First-principles data

r2SCAN+rVV10 run on free-standing Hf0.5Zr0.5O2 slab (parent phase: monoclinic P21/c, orientation: (-111), cation layers: 5), 3 HCl adsorbed on each side of the slab per 44 Å² cell, alternating Hf and Zr cation planes (remark: not checked against measurements) finished: mean bond length of O bound to 4 cations (at the surface) = 2.20 Å, mean Bader charge of O bound to 4 cations (at the surface) = -1.35 e, mean bond length of OH bound to 3 cations (at the surface) = 2.24 Å, mean Bader charge of OH bound to 3 cations (at the surface) = -0.71 e, mean bond length of H2O bound to 1 cation (at the surface) = 2.17 Å, mean Bader charge of H2O bound to 1 cation (at the surface) = -0.01 e
r2SCAN+rVV10 run on unsupported (111) nanosheet comprising 5 cationic layers of orthorhombic Pca21-HfO2, polar c axis, coverage of 1 NH3 per 45 Å² on each face (remark: not checked against measurements) finished: mean bond length of O bound to 4 cations (at the polarization's negative face) = 2.19 Å, mean Bader charge of O bound to 4 cations (at the polarization's negative face) = -1.33 e
r2SCAN+rVV10 run on a free-standing (101) film of 5 cation layers cut from tetragonal (P42/nmc) ZrO2, indexed on a 3.6 × 3.6 × 5.2 Å cell, with 1 × (3 O replaced by 2 N) on each face per 45 Å² cell (remark: not checked against measurements; it may have no barrier to the lower form; only metastable) finished: mean bond length of O bound to 4 cations (at the face with the lower vacuum level) = 2.18 Å, mean Bader charge of O bound to 4 cations (at the face with the lower vacuum level) = -1.35 e
r2SCAN+rVV10 run on freestanding (110)-oriented film of rocksalt MgO (Fm-3m, 5 cation layers thick), bare surfaces (remark: not checked against measurements) finished: mean bond length of O bound to 4 cations (at the surface) = 2.06 Å, mean Bader charge of O bound to 4 cations (at the surface) = -1.64 e